DFT results

According to rVV10, MoSn3S7Se [P3m1] has a formation enthalpy of -0.45 eV per atom.

According to r²SCAN, AgCuZnAl [F-43m] has a formation enthalpy of -0.05 eV per atom.

At the r²SCAN level, Hf2Sn2SeS [P4mm] shows a formation enthalpy of -0.80 eV per atom.

At the HSE level, Hf4NiGe [I422] (remark: doubtful: it includes the strain energy of another functional's geometry) shows a formation enthalpy of -0.45 eV per atom.

At the AM05+SOC level, MgZr2C [P63/mmc] (remark: doubtful: it includes the strain energy of another functional's geometry) shows a formation enthalpy of -0.49 eV per atom.

According to SevenNet-0+D3(BJ) (machine-learned potential), CaTiF6 [Fm-3m] has a formation enthalpy of -3.60 eV per atom.

According to RPA@r2SCAN, RbBrCl2 [R-3m] (remark: doubtful: it includes the strain energy of another functional's geometry) has a formation enthalpy of -1.23 eV per atom. When RbBrCl2 (phase not stated) is measured, the formation enthalpy is -116.2 kcal/mol (298 K).

At the SevenNet-l3i5 (machine-learned potential) level, Hf4CB3 [Pm-3m] shows a formation enthalpy of -0.57 eV per atom.

According to BLYP, Ca2BiIO6 [R3] (remark: doubtful: it includes the strain energy of another functional's geometry) has a formation enthalpy of -1.63 eV per atom.

At the OFR2 level, ordered LaSb0.2P0.8 [Immm] (remark: doubtful: it includes the strain energy of another functional's geometry) shows a formation enthalpy of -1.63 eV per atom.

At the DFT-LDA level, BaPd3Au2 [P6/mmm] shows a formation enthalpy of -0.45 eV per atom.

According to r²SCAN, Bi2Te2SeS [P-1] has a formation enthalpy of -0.28 eV per atom.

At the RPA@r2SCAN level, ZrSi4C5 [I-4] shows a formation enthalpy of -0.16 eV per atom.

According to RPA@r2SCAN, YSc2AlN4 [Pmmm] has a formation enthalpy of -1.75 eV per atom.

At the HSE level, Ta2VSi2 [P4/mbm] shows a formation enthalpy of -0.66 eV per atom.

According to DFT-LDA, SrAlF6 [Fm-3m] has a formation enthalpy of -3.46 eV per atom.